Calculated properties

PET-OMat-S (machine-learned potential) predicts that ordered AlP0.8As0.2 in I-4 (under an applied pressure of 1 GPa) has an average volume per atom of 21 Å³/atom.